Hf6MoAl [C2/m], neutral Hf-on-Al antisite, 32-atom cell, from the pure elements
functional: r2SCAN+D3(BJ)
remark: doubtful: it includes the strain energy of another functional's geometry
formation energy E_f: 2.38 eV

Cd3S2Te [Imm2], (010) surface, 6.4 Å film
functional: hybrid DFT (HSE06)
E_vac − E_CBM: 3.66 eV

Ti4SnBiN2 [P-6m2], Sb substituting for Bi, 1 in 4
functional: hybrid DFT (HSE06)
near-Fermi-level density of states (DOS, window half-width ≈ 0.4 eV): 0.417 states/eV per atom

Cs₂SrCdCl₆ [Fm3̄m, #225]
functional: DFT (PBEsol)
calculated width of the largest electronic gap close to EF: 4.199 eV
calculated HOMO-LUMO gap: 4.199 eV

Sc₃GaO [Cmcm, #63]
functional: DFT (PBEsol)
bulk elastic modulus: 108 GPa

In₂Ga₂P₃As [R3m, #160], neutral point defect Hᵢ, 48-atom cell
functional: DFT (r2SCAN)
remark: doubtful
total magnetic moment per cell: 0.495 μ_B
maximum atom-resolved spin moment: 0.030 μ_B

AgBi₂O₃F (010) surface [P2₁/m, #11], 8.9 Å film
functional: r2SCAN+D4
E_vac − E_CBM: 2.96 eV

RbKZn₂P₂ [P3̄m1, #164]
functional: MACE-MPA-0+D3(BJ) (machine-learned potential)
bulk elastic modulus: 38 GPa

Ca₂Pt₂Cd, (010)-oriented slab, about 9 Å thick
functional: BLYP
work function φ: 2.62 eV

Nb₂V₃Fe [P6₃/mmc, #194], neutral point defect Fe(Nb), 36-atom cell
functional: DFT (r2SCAN)
near-Fermi-level density of states (DOS, window half-width ≈ 0.4 eV): 0.819 states/eV per atom
spin polarization near the Fermi level: 23.06 %
total magnetic moment per cell: 8.367 μ_B
maximum atom-resolved spin moment: 3.256 μ_B

TlInF3 [C2/m], (010) surface, 8.7 Å film
functional: DFT (LDA)
ionization potential: 5.71 eV

HgGaTeI, point defect Cd(Ga) in a sheet, 1 in 9
functional: DFT (LDA)
remark: doubtful
work function φ: 5.30 eV

CaYPt₂ (110) surface [P4/mmm, #123], 12.2 Å film
functional: hybrid DFT (HSE06)
calculated band gap Eg: 0.00 eV

Nb3Si2 [P4/mbm]
functional: GAM
near-Fermi-level density of states (DOS, window half-width ≈ 0.4 eV): 0.604 states/eV per atom

BaCaCdPAs [Cmc21]
functional: DFT (r2SCAN)
me*: 0.36 m0

LaY₄Ag (101) surface [P4/mmm, #123], 10.4 Å film
functional: hybrid DFT (HSE06)
work function φ: 3.01 eV